{"formula": "CaPb2SrTe4", "sg": "P2/m", "xc": "DFT-r2SCAN", "directionally averaged hole effective mass (harmonic mean) [m_e]": 0.322}
{"formula": "Cs3NbO4", "sg": "Imm2", "case": "+0.75% isotropic strain within the (001) plane", "xc": "DFT-r2SCAN", "remark": "doubtful", "directionally averaged hole effective mass (harmonic mean) [m_e]": 5.058}
{"formula": "AlGa4InP6", "sg": "Pmm2", "case": "uniaxial [001] strain of +3%", "xc": "DFT-PBEsol", "directionally averaged hole effective mass (harmonic mean) [m_e]": 0.231, "E_strained − E_unstrained [meV per atom]": 5.145, "applied uniaxial stress (σ > 0 for tension) [GPa]": 2.755}
{"formula": "O4Ru", "sg": "C2/c", "xc": "HSE06+D3(BJ)", "remark": "doubtful", "directionally averaged hole effective mass (harmonic mean) [m_e]": 4.251}
{"formula": "NaLaCo4O8", "sg": "F-43m", "xc": "DFT-PBEsol", "remark": "doubtful", "directionally averaged hole effective mass (harmonic mean) [m_e]": 8.852}
{"formula": "Cl4Cs2InK", "sg": "Cm", "xc": "DFT-PBEsol", "directionally averaged hole effective mass (harmonic mean) [m_e]": 0.610, "Voigt–Reuss–Hill shear modulus [GPa]": 4.83, "Young's modulus (Voigt–Reuss–Hill average) [GPa]": 12.77, "Poisson's ratio νH in the Hill approximation": 0.323, "polycrystalline longitudinal sound velocity [km s⁻¹]": 2.403}
{"formula": "OSr", "sg": "P6_3/mmc", "case": "+2% isotropic strain within the (11-20) plane", "xc": "DFT-PBEsol", "directionally averaged hole effective mass (harmonic mean) [m_e]": 0.756, "median optical excitation energy [eV]": 7.976, "E_strained − E_unstrained [meV per atom]": 7.567, "mean in-plane stress σ∥ (positive = tensile) [GPa]": 3.728}
{"formula": "AsBiRb2Sn2", "sg": "P3m1", "xc": "DFT-r2SCAN", "remark": "doubtful: the gap is so narrow that the bands may be inverted", "directionally averaged hole effective mass (harmonic mean) [m_e]": 0.195}
{"formula": "2H-LiSe2Ta", "xc": "DFT-PBEsol", "directionally averaged hole effective mass (harmonic mean) [m_e]": 0.736, "Voigt–Reuss–Hill shear modulus [GPa]": 52.81, "Young's modulus (Voigt–Reuss–Hill average) [GPa]": 128.6, "C11 [GPa]": 170.1, "C12 [GPa]": 41.65}
{"formula": "C2SiTi", "sg": "Pmc2_1", "xc": "DFT-r2SCAN", "directionally averaged hole effective mass (harmonic mean) [m_e]": 0.535}
{"formula": "CIN", "sg": "P4/nmm", "case": "constrained to the CBrN lattice", "xc": "rVV10", "directionally averaged hole effective mass (harmonic mean) [m_e]": 1.065}
{"formula": "C18H10I2O2S2", "sg": "P2_1/c", "xc": "r2SCAN+D3(BJ)", "remark": "doubtful", "directionally averaged hole effective mass (harmonic mean) [m_e]": 6.198}
{"formula": "C4H6N4O3Se2", "sg": "P-1", "case": "-0.8% biaxial strain in the (100) plane", "xc": "rVV10", "remark": "doubtful", "directionally averaged hole effective mass (harmonic mean) [m_e]": 5.203}
{"formula": "S2Se2SnZr", "sg": "P-4", "case": "+2.4% isotropic strain within the (110) plane", "xc": "DFT-r2SCAN", "remark": "doubtful", "directionally averaged hole effective mass (harmonic mean) [m_e]": 1.948}
{"formula": "Cl6CsI", "sg": "R-3", "case": "-1.5% isotropic strain within the (0001) plane", "xc": "PBEsol+D3(BJ)", "directionally averaged hole effective mass (harmonic mean) [m_e]": 1.489, "E_strained − E_unstrained [meV per atom]": 1.794, "mean in-plane stress σ∥ (positive = tensile) [GPa]": -0.750}
{"formula": "At2ClLa", "sg": "R3m", "xc": "r2SCAN+D3(BJ)", "directionally averaged hole effective mass (harmonic mean) [m_e]": 0.533}
{"formula": "CsKO2", "sg": "C2/c", "xc": "LAK", "directionally averaged hole effective mass (harmonic mean) [m_e]": 3.512}
{"formula": "CaZnSSe", "sg": "P63mc", "xc": "SCAN", "directionally averaged hole effective mass (harmonic mean) [m_e]": 0.484}
{"formula": "C7H4Br2S", "sg": "P2_1/m", "xc": "HSE06+D3(BJ)", "remark": "doubtful", "directionally averaged hole effective mass (harmonic mean) [m_e]": 0.832}
{"formula": "Bi3PTe6", "sg": "R3m", "xc": "r2SCAN+rVV10", "directionally averaged hole effective mass (harmonic mean) [m_e]": 0.128}
{"formula": "XeF2", "sg": "I4/mmm", "xc": "mBEEF", "directionally averaged hole effective mass (harmonic mean) [m_e]": 2.042}
{"formula": "Al2O6PbZr", "sg": "Amm2", "xc": "TASK", "directionally averaged hole effective mass (harmonic mean) [m_e]": 1.273, "median optical excitation energy [eV]": 9.170}
{"formula": "zinc-blende CdS", "sg": "F-43m", "xc": "optB88-vdW", "directionally averaged hole effective mass (harmonic mean) [m_e]": 0.255, "experiment": "CdS (wurtzite, P63mc): hole mass = 0.8 m_e"}
{"formula": "CdCu2S2Se2Si", "sg": "C2", "case": "shear strain of +1.5% between the [100] and [010] directions", "xc": "DFT-PBEsol", "directionally averaged hole effective mass (harmonic mean) [m_e]": 0.336, "E_strained − E_unstrained [meV per atom]": 0.562, "shear stress component [GPa]": 0.594}
{"formula": "Ba4S8SbY", "sg": "Cmmm", "xc": "TASK", "remark": "doubtful", "directionally averaged hole effective mass (harmonic mean) [m_e]": 1.155}
{"formula": "CdO3Sn", "sg": "R32", "xc": "PBEsol+D3(BJ)", "remark": "doubtful: the gap is so narrow that the bands may be inverted", "directionally averaged hole effective mass (harmonic mean) [m_e]": 1.581}
{"formula": "Sr3WS6", "sg": "C2/m", "xc": "LMBJ", "remark": "doubtful", "directionally averaged hole effective mass (harmonic mean) [m_e]": 1.794}
{"formula": "HfZrTiS6", "sg": "Cm", "xc": "mBEEF", "directionally averaged hole effective mass (harmonic mean) [m_e]": 0.775}
{"formula": "Ag2CuF4", "sg": "Cmce", "case": "+1% isotropic strain within the (001) plane", "xc": "DFT-PBEsol", "directionally averaged hole effective mass (harmonic mean) [m_e]": 1.585, "largest on-site spin moment [Bohr magnetons]": 0.642, "E_strained − E_unstrained [meV per atom]": 0.579, "mean in-plane stress σ∥ (positive = tensile) [GPa]": 0.777}
{"formula": "BaSrIn4O8", "sg": "Pm", "xc": "DFT-r2SCAN", "directionally averaged hole effective mass (harmonic mean) [m_e]": 1.483}
{"formula": "C6H12N2S4", "sg": "P-1", "case": "external pressure of 1 GPa", "xc": "mTASK", "remark": "doubtful", "directionally averaged hole effective mass (harmonic mean) [m_e]": 2.232}
{"formula": "C13H16Ru", "sg": "P2_12_12_1", "case": "external pressure of 4 GPa", "xc": "HSE06+D3", "remark": "doubtful", "directionally averaged hole effective mass (harmonic mean) [m_e]": 5.820}